DFT results

At the HSE06 hybrid DFT level, the potassium silver selenide K2Ag4Se3 in C2/m shows a calculated E_g of 0.75 eV.
According to DFT (PBE), KSbP2S6 in P21 has a volumetric mass density of 2.56 g cm⁻³, an energy above the convex hull of competing phases of -17 meV per atom and an atomisation energy per atom of 3.38 eV atom⁻¹.
According to r2SCAN meta-GGA, MgZrIn2 in P4/mmm has a volumetric mass density of 6.47 g cm⁻³, an atomisation energy per atom of 3.29 eV atom⁻¹ and a D(E_F) of 0.51 per eV per atom.
According to RPBE, Ru8B7P in Amm2 (compare: mixture) has a RPBE equilibrium volume of 10.76 Å3/atom and a ΔE_f (RPBE) of -0.322 eV atom⁻¹.